{"compound": "Zn2Hg2S3Se", "space_group": "Pmm2", "system": "-0.8% uniaxial strain along [100]", "method": "HSE06@PBE", "theoretical min. direct gap [eV]": 1.197}
{"compound": "CuNi2Mn", "space_group": "Cmmm, no. 65", "system": "+1% uniaxial strain along [100]", "method": "LDA", "magnetic moment [μB per atom]": 0.00}
{"compound": "AlGaCu2Te4", "space_group": "I-4, no. 82", "method": "PBEsol", "lattice constant a [angstrom]": 5.995, "unit-cell edge length c [angstrom]": 11.96, "density ρ [g/cm3]": 5.673, "average nearest-neighbour interatomic distance [angstrom]": 2.571, "minimum first-shell coordination distance d_min of Te [angstrom]": 2.547, "maximum distance from Te to its first-shell neighbors [angstrom]": 2.643}
{"compound": "Mg4SeTe3", "space_group": "P3m1", "system": "+0.75% biaxial strain in the (0001) plane", "method": "PBE", "remark": "without LO-TO splitting", "highest Γ-point phonon frequency [cm⁻¹]": 290}